Computed values

Calculations on a hydroxyl's O at an O vacancy holding two H (charge +2) in amorphous In-Ga-O with In:Ga = 1:5 with LAK ΔSCF on r2SCAN geometries (remark: a learned potential made the glass; some sites include a lasting rearrangement of the glass) yield a scatter (1σ) of the core-level O 1s binding-energy shift (over 9 sites) of 0.46 eV.